Computed values

According to GW (G₀W₀@PBE), LaTeCl [P4/nmm] (-3.6% uniaxial strain along [110]) has a theoretical band gap of 1.17 eV.
At the DFT (PBEsol) level, trigonal Cu2AsBr [P3m1] (+3% uniaxial strain along [11-20], other dimensions held) shows a theoretical band gap of 0.00 eV.
According to DFT-LDA, monoclinic TiSiN2O [Cc] (-0.5% uniaxial strain along [001]) has a theoretical band gap of 2.39 eV.
According to DFT (PBE), rhombohedral Nb3V3GaGe [R3] has a theoretical band gap of 0.00 eV.
At the HSE06 hybrid DFT level, monoclinic SiBr3 [C2/m] shows a theoretical band gap of 5.11 eV.
According to HSE06@PBE, monoclinic LaYNb2O8 [C2] has a theoretical band gap of 5.72 eV.
At the HSE06@PBE level, monoclinic YNbO4 [P2/c] (-1.5% biaxial strain in the (010) plane) shows a theoretical band gap of 5.37 eV. Measurements on unstrained YNbO4 (C2/c) find an optical gap of 4.4 eV (luminescence excitation spectrum).
According to mBJ, monoclinic Hf3SiO8 [P2/m] has a theoretical band gap of 4.70 eV.
According to vdW-DF-cx, orthorhombic LiLa4AuO8 [Cmmm] has a theoretical band gap of 1.35 eV.
At the HSE06 hybrid DFT level, cubic K2CuBiBr6 [Fm-3m] shows a theoretical band gap of 1.60 eV.
At the HSEsol level, CuAu-I ordered In0.5Ga0.5As shows a theoretical band gap of 0.61 eV. When In0.5Ga0.5As (alloy) is measured, the band gap is 0.8 eV (polycrystal, 100 K, direct, n = 5e16 to 2.5e18 cm-3, photoconductivity).
At the r2SCAN meta-GGA level, tetragonal ordered Sr0.5Ca0.5TiO3 [I-42m] (-3.6% biaxial strain in the (001) plane) shows a theoretical band gap of 2.79 eV.